Simulation summary

Mn2Pd3 in I4/mmm was studied in r2SCAN meta-GGA, where its worst-axis ρ0λ equals 24.1 ×10⁻¹⁶ Ω m².
Mg2TaPd8 in C2/m was studied in r2SCAN meta-GGA, where its worst-axis ρ0λ equals 23.6 ×10⁻¹⁶ Ω m².
Within r2SCAN meta-GGA, Zr6IrPt in I4/mmm is found to have a worst-axis ρ0λ of 15.2 ×10⁻¹⁶ Ω m².
Within r2SCAN meta-GGA, Cu4ZnAl3 in Pmma is found to have a worst-axis ρ0λ of 14.3 ×10⁻¹⁶ Ω m².